Computed values

Crystal & Symmetry & Case & Theory & Remark & Isotropic ¹⁷O HFCC [MHz] & Anisotropic part b of the ¹⁷O hyperfine interaction (A∥ = a$_{iso}$ + 2b) [MHz] \\
\hline
MgO & Fm-3m & Ga on Mg's site next to Li on Mg's site, charge +1, spin 1/2, about Cs symmetry, nucleus: O with 1 Ga at 1.99 Å, 4 Mg at 2.08 to 2.18 Å and 1 Li at 2.18 Å, 3.0 Å from the atom with the most spin, mean of 2 alike & r²SCAN on HSE06 geometries & HSE06, which gave the structure, may spread the hole too far; in a test radical the isotropic part was over 25% off the all-electron value & -1.91 & -3.61 \\